Computed values

the transition state for diffusion of O into the Ru(10-11) surface (the most weakly bound atom of an adsorbed layer of 4.5 O atoms/nm² (3 per cell), with the others left on the surface, between its most stable site up to 2.15 Å deep and that 2.15 to 4.3 Å deep) was studied in rev-vdW-DF2, where its largest O-induced displacement of a host atom (all O atoms in the cell combined) equals 0.39 Å and its host deformation energy E_def (per cell, all O atoms combined) equals 2.30 eV.